First-principles data

When the (010) surface of YTaIr2Sb2 [Pmn21] (9.0 Å film) is calculated with HSE06, the calculated smallest direct gap is 0.306 eV.
When the orthorhombic Fe3 Ni1 (100) surface [Immm, #71] (8.6 Å thin film) is calculated with mBEEF, the density of states within about 0.2 eV of the Fermi level is 0.843 states/eV per atom, the spin polarisation near the Fermi level is -65.00 % and the largest spin moment on one atom is 3.081 μB.